Task: estimate the ωB97M-V//ωB97X-D3(BJ) result for the gas-phase dissociation BHI⁺ → BH⁺ + I (remark: not checked against measurements).
Answer: fragmentation energy at 0 K 5.19 eV

Q: What does ωB97M-V//ωB97X-D3(BJ) give for the gas-phase dissociation SnMe2Br2⁻ → SnMe2Br⁻ + Br (remark: not checked against measurements)?
A: The fragmentation energy at 0 K is 2.36 eV.

Task: estimate the ωB97M-V//ωB97X-D3(BJ) result for loss of F⁻ from gaseous (SiF<sub>3</sub>)<sub>2</sub>O⁻ to give SiF<sub>3</sub>OSiF<sub>2</sub> (parent molecule: hexafluorodisiloxane) (remark: not checked against measurements; the ion is at best metastable).
Answer: fragmentation energy at 0 K 3.64 eV

Q: What does ωB97M-V//ωB97X-D3(BJ) give for the gas-phase dissociation AlCl(NH2)2⁺ → AlCl(NH2)⁺ + NH2 (remark: not checked against measurements)?
A: The fragmentation energy at 0 K is 2.37 eV.

Task: estimate the ωB97M-V//ωB97X-D3(BJ) result for the gas-phase dissociation Ti(NH2)(NMe2)2⁻ → Ti(NH2)(NMe2)⁻ + NMe2 (remark: not checked against measurements; a ground state's spin is unsure; the ion is at best metastable).
Answer: fragmentation energy at 0 K 3.11 eV

Q: What does ωB97M-V//ωB97X-D3(BJ) give for the dissociation of gas-phase TiBr⁺ into Ti⁺ and Br (remark: not checked against measurements; unsure, as CCSD(T) disagrees; includes a large, rough spin-orbit shift)?
A: The fragmentation energy at 0 K is 3.31 eV.

Task: estimate the ωB97M-V//ωB97X-D3(BJ) result for MoO<sub>2</sub>Cl<sub>2</sub>(AsH<sub>3</sub>)⁺ → MoOCl<sub>2</sub>(AsH<sub>3</sub>)⁺ + O (gas phase) (remark: not checked against measurements).
Answer: fragmentation energy at 0 K 3.78 eV

Q: What does ωB97M-V//ωB97X-D3(BJ) give for Mo(CO)(NH3)⁺ → CO⁺ + Mo(NH3) (gas phase) (remark: not checked against measurements; a ground state's spin is unsure)?
A: The fragmentation energy at 0 K is 10.16 eV.

Q: What does ωB97M-V//ωB97X-D3(BJ) give for the gas-phase dissociation GaH2(OEt)⁻ → GaH(OEt)⁻ + H (remark: not checked against measurements)?
A: The fragmentation energy at 0 K is 2.02 eV.

Task: estimate the ωB97M-V//ωB97X-D3(BJ) result for the gas-phase dissociation BMeCl⁻ → BCl + CH3⁻ (remark: not checked against measurements).
Answer: fragmentation energy at 0 K 3.33 eV

Q: What does ωB97M-V//ωB97X-D3(BJ) give for the gas-phase dissociation AlH2(OSiMe3)⁺ → AlH2⁺ + OSiMe3 (remark: not checked against measurements)?
A: The fragmentation energy at 0 K is 3.66 eV.

Task: estimate the ωB97M-V//ωB97X-D3(BJ) result for the gas-phase dissociation YH(vinyl)2⁻ → Y(vinyl)2 + H⁻ (remark: not checked against measurements).
Answer: fragmentation energy at 0 K 2.82 eV

Task: estimate the ωB97M-V//ωB97X-D3(BJ) result for the gas-phase dissociation HfCl3(dmp)⁺ → HfCl3 + dmp⁺ (rearranged) (dmp: 3-dimethylaminopropyl) (remark: not checked against measurements).
Answer: fragmentation energy at 0 K 1.13 eV

Task: estimate the ωB97M-V//ωB97X-D3(BJ) result for the gas-phase dissociation IrCp(CNMe)⁺ → Ir(CNMe) + Cp⁺ (CNMe: methyl isocyanide) (remark: not checked against measurements).
Answer: fragmentation energy at 0 K 5.53 eV

Q: What does ωB97M-V//ωB97X-D3(BJ) give for the gas-phase dissociation MoPhF5⁺ (rearranged) → MoPhF4 + F⁺ (remark: not checked against measurements)?
A: The fragmentation energy at 0 K is 12.43 eV.

Task: estimate the ωB97M-V//ωB97X-D3(BJ) result for the gas-phase dissociation Htriaz⁻ → (CH3)2CHNN + NHiPr⁻ (parent molecule: 1,3-diisopropyltriazene) (remark: not checked against measurements; more diffuse functions might bind the anion more; the ion is at best metastable).
Answer: fragmentation energy at 0 K 0.65 eV

Task: estimate the ωB97M-V//ωB97X-D3(BJ) result for removal of a neutral SH fragment from PCl<sub>2</sub>(SH)⁺ in vacuum to leave PCl<sub>2</sub>⁺ (remark: not checked against measurements).
Answer: fragmentation energy at 0 K 1.89 eV

Q: What does ωB97M-V//ωB97X-D3(BJ) give for the gas-phase dissociation Si(vinyl)Cl⁻ → SiCl⁻ + C2H3 (remark: not checked against measurements)?
A: The fragmentation energy at 0 K is 3.56 eV.

Task: estimate the ωB97M-V//ωB97X-D3(BJ) result for the gas-phase reaction ReO<sub>2</sub>(NH<sub>2</sub>)⁻ → ReO<sub>2</sub>⁻ + NH<sub>2</sub> (remark: not checked against measurements).
Answer: fragmentation energy at 0 K 3.73 eV

Q: What does ωB97M-V//ωB97X-D3(BJ) give for the gas-phase dissociation CF2I2⁺ (rearranged) → CFI2⁺ + F (remark: not checked against measurements)?
A: The fragmentation energy at 0 K is 2.90 eV.

Q: What does ωB97M-V//ωB97X-D3(BJ) give for the gas-phase dissociation GaH2(NMe3)⁺ → GaH2 + NMe3⁺ (remark: not checked against measurements)?
A: The fragmentation energy at 0 K is 3.34 eV.

Q: What does ωB97M-V//ωB97X-D3(BJ) give for loss of F⁻ from gaseous ClF<sub>3</sub>⁻ to give ClF<sub>2</sub> (remark: not checked against measurements)?
A: The fragmentation energy at 0 K is 2.15 eV.

Q: What does ωB97M-V//ωB97X-D3(BJ) give for the gas-phase dissociation GeH2(OH)2⁻ → GeH2(OH) + OH⁻ (remark: not checked against measurements; the ion is at best metastable)?
A: The fragmentation energy at 0 K is 2.10 eV.

Task: estimate the ωB97M-V//ωB97X-D3(BJ) result for the gas-phase dissociation Al(EtCp)Me2⁺ → Al(EtCp)Me⁺ + CH3 (remark: not checked against measurements).
Answer: fragmentation energy at 0 K 0.57 eV